Relaxed structures from a DFT study of Cl on Se's site next to interstitial H in WSe2 (P63/mmc); 2H polytype, at the measured lattice

They can include metastable forms, forms that only their symmetry keeps from distorting, and reference structures, such as a clean host or a free molecule. Many lattices were held, and may come from another functional. Learned potentials proposed many of the starting structures, and made any amorphous part.

A supercell with the defect (1 Cl, 1 H, 47 Se and 24 W atoms, charge -1, net moment 1 μB), relaxed in r2SCAN:
73
Lattice="-9.846 5.6846 0 -9.846 -5.6846 0 3.282 0 12.96" pbc="T T T"
Se -8.207 -4.754 1.586
Se -13.139 -1.9 1.585
Se -9.853 -1.904 1.578
Se -6.568 -1.907 1.578
Se -3.287 -1.907 1.577
Se -14.774 0.931 1.586
Se -11.492 0.937 1.582
Se -8.208 0.94 1.592
Se -4.935 0.945 1.585
Se -1.647 0.939 1.578
Se -9.849 3.781 1.591
Se -6.607 3.759 1.637
W -9.849 -3.797 3.248
W -6.565 -3.8 3.249
W -11.491 -0.958 3.249
W -8.209 -0.961 3.248
W -4.924 -0.956 3.245
W -1.649 -0.956 3.247
W -13.133 1.885 3.25
W -3.285 1.888 3.247
W -14.782 -0.962 3.256
W -9.853 1.885 3.256
W -6.572 1.875 3.278
W -8.221 4.73 3.278
Se -8.21 -4.733 4.924
Se -13.134 -1.906 4.914
Se -9.851 -1.904 4.915
Se -6.564 -1.906 4.911
Se -3.288 -1.905 4.913
Se -14.774 0.937 4.917
Se -11.495 0.935 4.917
Se -8.218 0.927 4.925
Se -4.915 0.932 4.922
Se -1.646 0.94 4.913
Se -9.866 3.781 4.926
Se -6.573 3.779 4.94
Se -9.82 -3.788 8.005
Se -6.523 -3.782 8.045
Se -11.485 -0.944 7.991
Se -8.12 -0.92 7.963
Se -4.883 -0.925 8.029
Se -1.616 -0.91 8.041
Se -13.119 1.923 8.005
Se -6.506 1.934 8.01
Se -9.781 1.955 7.963
Se -8.171 4.769 8.026
Se -14.698 -0.944 8.09
Se -3.251 1.963 8.09
W -9.772 -1.827 9.581
W -11.397 0.983 9.579
W -8.155 0.979 9.643
W -8.187 -4.714 9.694
W -6.533 -1.867 9.689
W -3.255 -1.884 9.693
W -14.728 0.961 9.719
W -4.91 0.956 9.702
W -1.614 0.983 9.716
W -9.811 3.808 9.684
W -6.553 3.807 9.702
W -13.059 -1.847 9.813
H -10.664 -0.468 10.387
Se -9.825 -3.679 11.327
Se -8.211 -0.913 11.328
Se -13.025 1.866 11.329
Se -9.823 1.875 11.324
Se -6.541 -3.761 11.362
Se -14.797 -0.926 11.385
Se -4.895 -0.947 11.369
Se -1.605 -0.934 11.358
Se -6.555 1.906 11.356
Se -3.284 1.865 11.381
Se -8.198 4.764 11.366
Cl -11.895 -1.182 12.001

A supercell with the defect (1 Cl, 1 H, 47 Se and 24 W atoms, charge -1, net moment 1 μB), relaxed in HSE06:
73
Lattice="-9.846 5.6846 0 -9.846 -5.6846 0 3.282 0 12.96" pbc="T T T"
Se -8.21 -4.758 1.604
Se -13.143 -1.904 1.599
Se -9.855 -1.908 1.594
Se -6.571 -1.91 1.595
Se -3.291 -1.909 1.594
Se -14.778 0.929 1.601
Se -11.495 0.935 1.598
Se -8.211 0.938 1.61
Se -4.94 0.942 1.602
Se -1.65 0.936 1.594
Se -9.852 3.778 1.607
Se -6.607 3.757 1.649
W -4.928 -0.959 3.25
W -3.288 1.884 3.25
W -9.853 -3.8 3.251
W -6.569 -3.803 3.253
W -14.785 -0.964 3.259
W -11.495 -0.96 3.251
W -8.213 -0.963 3.252
W -1.652 -0.958 3.251
W -13.136 1.881 3.253
W -9.856 1.882 3.259
W -6.575 1.873 3.282
W -8.223 4.726 3.28
Se -8.214 -4.737 4.914
Se -13.136 -1.909 4.905
Se -9.856 -1.907 4.905
Se -6.567 -1.909 4.903
Se -3.29 -1.908 4.904
Se -14.777 0.934 4.908
Se -11.498 0.931 4.907
Se -8.223 0.924 4.917
Se -4.918 0.929 4.914
Se -1.649 0.937 4.903
Se -9.87 3.778 4.916
Se -6.575 3.777 4.93
Se -9.82 -3.783 8.018
Se -11.486 -0.944 8.013
Se -8.115 -0.913 7.974
Se -4.88 -0.925 8.036
Se -1.614 -0.907 8.049
Se -13.116 1.923 8.017
Se -6.5 1.937 8.014
Se -9.773 1.959 7.973
Se -8.169 4.772 8.034
Se -6.52 -3.779 8.052
Se -14.694 -0.942 8.098
Se -3.246 1.966 8.1
W -9.766 -1.821 9.583
W -11.389 0.988 9.579
W -8.145 0.987 9.639
W -8.182 -4.71 9.689
W -6.528 -1.866 9.683
W -3.25 -1.88 9.688
W -14.73 0.962 9.716
W -4.906 0.959 9.695
W -1.614 0.983 9.715
W -9.808 3.813 9.68
W -6.549 3.809 9.695
W -13.066 -1.852 9.814
H -10.65 -0.457 10.408
Se -6.54 -3.756 11.345
Se -9.819 -3.677 11.312
Se -8.199 -0.904 11.311
Se -4.892 -0.944 11.349
Se -1.604 -0.935 11.343
Se -13.023 1.87 11.31
Se -9.813 1.883 11.308
Se -6.548 1.91 11.339
Se -8.194 4.767 11.347
Se -14.803 -0.923 11.368
Se -3.283 1.861 11.367
Cl -11.925 -1.196 11.986

A supercell with the defect (1 Cl, 1 H, 47 Se and 24 W atoms, charge -1, net moment 1 μB), relaxed in PBEsol:
73
Lattice="-9.846 5.6846 0 -9.846 -5.6846 0 3.282 0 12.96" pbc="T T T"
Se -8.206 -4.756 1.591
Se -13.138 -1.903 1.587
Se -9.85 -1.907 1.582
Se -6.567 -1.909 1.584
Se -3.285 -1.909 1.582
Se -14.773 0.928 1.588
Se -11.49 0.935 1.587
Se -8.206 0.938 1.598
Se -4.934 0.942 1.59
Se -1.644 0.936 1.585
Se -9.846 3.779 1.598
Se -6.603 3.759 1.637
W -9.846 -3.798 3.257
W -6.564 -3.802 3.257
W -14.78 -0.964 3.264
W -11.489 -0.96 3.257
W -8.208 -0.963 3.257
W -4.922 -0.959 3.255
W -1.646 -0.959 3.257
W -13.131 1.883 3.258
W -9.851 1.882 3.265
W -6.569 1.874 3.286
W -3.283 1.886 3.254
W -8.218 4.729 3.287
Se -8.208 -4.734 4.938
Se -13.132 -1.908 4.926
Se -9.85 -1.905 4.929
Se -6.563 -1.908 4.924
Se -3.286 -1.908 4.927
Se -14.772 0.935 4.929
Se -11.494 0.932 4.928
Se -8.216 0.925 4.938
Se -4.912 0.93 4.934
Se -1.644 0.938 4.924
Se -9.864 3.778 4.94
Se -6.571 3.776 4.952
Se -9.819 -3.779 7.994
Se -6.521 -3.781 8.03
Se -11.486 -0.943 7.986
Se -8.126 -0.925 7.951
Se -4.884 -0.926 8.01
Se -1.616 -0.905 8.028
Se -13.116 1.923 7.993
Se -6.512 1.934 7.996
Se -9.791 1.955 7.952
Se -8.173 4.773 8.009
Se -14.695 -0.943 8.076
Se -3.251 1.972 8.08
W -9.777 -1.824 9.583
W -11.403 0.981 9.58
W -8.166 0.975 9.631
W -8.188 -4.711 9.683
W -6.532 -1.865 9.677
W -3.257 -1.882 9.682
W -14.725 0.965 9.709
W -4.912 0.955 9.687
W -1.611 0.989 9.707
W -9.811 3.811 9.673
W -6.556 3.811 9.688
W -13.057 -1.839 9.808
H -10.674 -0.469 10.43
Se -9.821 -3.678 11.325
Se -8.206 -0.91 11.324
Se -1.606 -0.931 11.35
Se -13.028 1.873 11.327
Se -9.823 1.882 11.318
Se -6.56 1.907 11.343
Se -6.54 -3.758 11.353
Se -14.802 -0.923 11.38
Se -4.895 -0.944 11.362
Se -3.287 1.866 11.374
Se -8.197 4.768 11.358
Cl -11.918 -1.198 11.993

A supercell with the defect (1 Cl, 1 H, 47 Se and 24 W atoms, charge -1, net moment 1 μB), relaxed in RPBE:
73
Lattice="-9.846 5.6846 0 -9.846 -5.6846 0 3.282 0 12.96" pbc="T T T"
Se -8.206 -4.756 1.564
Se -13.137 -1.902 1.563
Se -9.851 -1.905 1.553
Se -6.567 -1.908 1.556
Se -3.287 -1.907 1.554
Se -14.773 0.931 1.565
Se -11.492 0.937 1.559
Se -8.207 0.94 1.571
Se -4.934 0.944 1.562
Se -1.646 0.939 1.556
Se -9.847 3.78 1.569
Se -6.607 3.757 1.618
W -9.847 -3.796 3.249
W -11.489 -0.959 3.25
W -8.209 -0.962 3.249
W -4.922 -0.957 3.247
W -1.647 -0.957 3.248
W -3.284 1.887 3.248
W -6.564 -3.801 3.25
W -14.781 -0.963 3.259
W -13.132 1.885 3.252
W -9.852 1.884 3.258
W -6.57 1.872 3.282
W -8.221 4.73 3.281
Se -8.209 -4.733 4.95
Se -13.132 -1.906 4.94
Se -9.85 -1.905 4.941
Se -6.563 -1.907 4.936
Se -3.286 -1.905 4.939
Se -14.773 0.936 4.944
Se -11.495 0.934 4.941
Se -4.912 0.931 4.949
Se -1.645 0.94 4.936
Se -8.218 0.925 4.95
Se -9.867 3.779 4.953
Se -6.572 3.778 4.966
Se -8.125 -0.925 7.94
Se -9.79 1.954 7.941
Se -9.817 -3.787 7.977
Se -6.522 -3.782 8.018
Se -11.482 -0.942 7.963
Se -4.883 -0.925 7.999
Se -1.616 -0.908 8.016
Se -13.118 1.926 7.978
Se -6.511 1.932 7.985
Se -8.171 4.769 7.998
Se -14.696 -0.944 8.063
Se -3.25 1.97 8.066
W -9.779 -1.832 9.584
W -11.407 0.981 9.582
W -8.165 0.975 9.641
W -8.187 -4.714 9.692
W -6.532 -1.867 9.686
W -3.257 -1.882 9.691
W -14.725 0.964 9.715
W -4.912 0.955 9.697
W -1.61 0.987 9.713
W -9.812 3.81 9.683
W -6.555 3.808 9.698
W -13.049 -1.837 9.809
H -10.671 -0.47 10.411
Se -8.212 -0.915 11.349
Se -9.827 1.877 11.347
Se -6.539 -3.76 11.381
Se -9.822 -3.682 11.353
Se -14.797 -0.926 11.404
Se -4.896 -0.944 11.391
Se -1.607 -0.931 11.379
Se -13.029 1.872 11.355
Se -6.559 1.905 11.374
Se -3.285 1.868 11.398
Se -8.197 4.765 11.39
Cl -11.891 -1.183 12.015
